When CuTa6P2 [P-62m, hexagonal] is calculated with PET-MAD-S 1.6 (machine-learned potential), the lowest optical phonon at the zone centre (negative if imaginary) is -37.41 cm⁻¹.